{"compound": "a-InGaZnO (In:Ga:Zn = 2:1:3)", "system": "O atom (bonded to 1 In and 3 Zn at 1.95 to 2.25 Å), pristine structure from quench run 7", "method": "LAK on r2SCAN geometries", "remark": "such values missed their lab check; a learned potential made the glass", "quadrupole coupling C_Q of ¹⁷O [MHz]": 1.97}
{"compound": "N-substituted o-Hf0.5Zr0.5O2 (Pca2₁, polar) with N on 3.12% of anion sites and compensating vacancies on 1.56% of O sites", "system": "(111) film, +2% biaxial strain, Hf16Zr16O61N2 SQS cell, single domain, axis 1 = long axis, axis 3 ∥ P (fluorite reference)", "method": "DFT (LDA)", "remark": "not checked against measurements", "piezoelectric constant d33,f of a clamped film (along its normal) [pm/V]": 0.00}
{"compound": "germanium-doped wurtzite Zn0.67Mg0.33O (4.17% of the cation sites) with 4.17% compensating cation vacancies", "system": "0 GPa, one Zn28Mg16Ge2O48 quasirandom supercell, spatially uniform +P to −P switching through P6_3/mmc", "method": "r2SCAN+rVV10", "remark": "not checked against measurements", "switching barrier [meV per formula unit]": 23.5, "energy of the reversed state relative to the start, with the dopants left in place [meV per formula unit]": -2.5, "spontaneous polarization (half the charge switched along c) [μC/cm²]": 79.1}
{"compound": "HfZrO4", "space_group": "Pc", "system": "Y on Hf's site next to interstitial H, polar orthorhombic phase, Hf and Zr in alternate (001) planes, charge 0, atom: O with 1 Zr at 2.06 Å, 1 Hf at 2.09 Å and 1 Y at 2.15 Å, 2.1 Å from the defect", "method": "PBEsol ΔSCF on r2SCAN geometries", "remark": "such values missed their lab check", "core-level O 1s binding-energy shift (relative to the same site in the perfect crystal) [eV]": -0.23, "core-level O 1s binding-energy shift (relative to the mean over O's sites in the perfect crystal) [eV]": -0.46}